Calculated properties

| compound | space group | system | theory | Bader charge of Hf [e] | magnetic moment of Hf [μB] | relaxation volume [Å³] | shortest Hf-Al distance [Å] | shortest Hf-Ni distance [Å] |
|---|---|---|---|---|---|---|---|---|
| Ni2Al3 | P-3m1 | Hf on Ni's site | r2SCAN meta-GGA | 0.57 | 0 | 19.7 | 2.60 | 2.66 |